Calculated properties

Compound; Space group; System; Functional; Result
RaSiO₃; No. 19; -; r²SCAN; heat of formation -3.17 eV atom⁻¹
Hg₂CdSeS₂; No. 8; (310) surface plane; r²SCAN; specific surface energy 0.29 J m-2